DFT results

pristine surface of amorphous InGaZnO4, surface Ga atom (bonded to 4 O, and to Cl of the adsorbate; 1.9 Å below the adsorbate-free surface's top heavy atom) beside intact adsorbed BCl3, coverage 0.86 × 10¹⁴ cm⁻² by HSE06 ΔSCF on r2SCAN+rVV10 geometries (remark: its lab check passed, but had no case like this; one small patch, and a learned potential made the glass; partly dissociated, with a bond stretched by over 18%; its calibration, in a metal, may not carry over; at best metastable, as a reacted form is lower) -> binding energy Eb of the gallium 2p3/2 level with respect to the vacuum level of the surface without adsorbates (calibrated to one measured line) 1123.79 eV